Formula  Symmetry  Theory  Result
Na2LiPt3  P63/mmc  DFT (PBE)  magnetic moment per atom 0.00 μ_B/atom
Rh₂Sb₃  No. 194  DFT (PBE)  density 8.81 g/cc; energy above the convex hull of competing phases 139 meV per atom; cohesion energy 4.22 eV atom⁻¹; Fermi-level density of states 0.48 per eV per atom
Mn₂Fe₃F₁₅  No. 5  r2SCAN+U  maximum magnetic moment on an individual atom 4.08 μ_B; μ_0M_s 0.00 T; ferromagnetic stabilization energy relative to the lowest competing magnetic order -77 meV per magnetic atom
tungsten phosphide  No. 187  DFT (PBE)  magnetic moment per atom 0.00 μ_B/atom